Computed values

* Hf3V2Se9Te (space group P3m1): rVV10 maximum spin magnetic moment on a single atom 1.334 μB
* MgKSbBr₄Cl₂ (space group C2, No. 5): DFT (r2SCAN) bulk elastic modulus 16 GPa